DFT results

crystal; system; method; remark; In–O separation at the saddle point for the bond that forms [angstrom]; C–Al separation at the saddle point for the bond that forms [angstrom]; dTS(In–C) of the bond cleaved in the reaction [angstrom]; lower bound on the saddle-point imaginary frequency [cm⁻¹]
amorphous Al2O3 with 7.2×10¹⁴ OH/cm²; reaction InMe3 → InMe2* + Me* (InMe3 = trimethylindium), 1.11 nm² surface unit cell; r2SCAN+rVV10; "one patch of a glass that a learned potential made; the slab has a lower form"; 3.10; 2.52; 2.27; 70